1. CuTlPO4 (C2/c, no. 15): r2SCAN average electron effective mass 11.00 m0